DFT results

| Compound | System | Theory | Remark | Zinc-67 quadrupolar coupling C_Q [MHz] |
|---|---|---|---|---|
| amorphous-phase InGaZnO4 | Zn atom (bonded to 4 O; 3.40 Å from the defect) at interstitial H (charge +1; as a hydroxyl; nearest metals Ga at 2.3 Å, Zn at 2.6 Å, In at 2.8 Å, In at 2.9 Å and In at 3.0 Å) | HSE06 on r²SCAN geometries | such values missed their lab check; a learned potential made the glass; includes a lasting rearrangement of the glass | 24.4 |